Computed values

1. As-doped 2H-MoTe2 (P63/mmc) with 1.56% of Te sites substituted (4.1×10²⁰ cm⁻³), bulk layered crystal, periodic array of neutral dopants, at the undoped r2SCAN+rVV10 lattice, no spin-orbit coupling: TASK on r2SCAN+rVV10 geometries (remark: not checked against measurements) number of free holes per dopant atom 1
2. Ge (Fd-3m) with Zn on 1.56% of the Ge sites (6.8×10²⁰ cm⁻³), periodic array of neutral dopants, at the undoped r2SCAN lattice, no spin-orbit coupling, conduction band edge taken at L: r2SCAN meta-GGA (remark: not checked against measurements) number of free holes per dopant atom 2
3. F-43m CdTe containing 9.0×10²⁰ cm⁻³ of Sb_Te defects (6.25% of Te sites), periodic array of neutral dopants, at the undoped r2SCAN+rVV10 lattice, no spin-orbit coupling: r2SCAN meta-GGA (remark: not checked against measurements) number of free holes per dopant atom 1
4. F-43m GaP containing 7.7×10²⁰ cm⁻³ of Si_P defects (3.12% of P sites), periodic array of neutral dopants, at the undoped r2SCAN lattice, no spin-orbit coupling: r2SCAN meta-GGA (remark: not checked against measurements) number of free holes per dopant atom 1
5. silicon-doped GaAlAs2 (P-4m2) with [Si_As] = 1.4×10²¹ cm⁻³ (6.25% of that sublattice), ordered alloy, periodic array of neutral dopants, at the undoped r2SCAN lattice, no spin-orbit coupling: LAK on r2SCAN geometries (remark: not checked against measurements) number of free holes per dopant atom 1
6. beryllium-doped silicon (Fd-3m) with a substitutional dopant concentration of 7.7×10²⁰ cm⁻³ (1.56 at.%), periodic array of neutral dopants, at the undoped r2SCAN lattice, no spin-orbit coupling: r2SCAN meta-GGA (remark: not checked against measurements) number of free holes per dopant atom 2
7. Mg-doped BAs (F-43m, 6.25% of B sites substituted, 2.3×10²¹ cm⁻³), periodic array of neutral dopants, at the undoped r2SCAN lattice, no spin-orbit coupling: LAK on r2SCAN geometries (remark: not checked against measurements) number of free holes per dopant atom 1
8. 2H-MoS2 (P63/mmc) with N on 2.08% of the S sites (7.7×10²⁰ cm⁻³), bulk layered crystal, periodic array of neutral dopants, at the undoped r2SCAN+rVV10 lattice, no spin-orbit coupling: TASK on r2SCAN+rVV10 geometries (remark: not checked against measurements; one dopant per cell can't show mixed charge states) number of free holes per dopant atom 1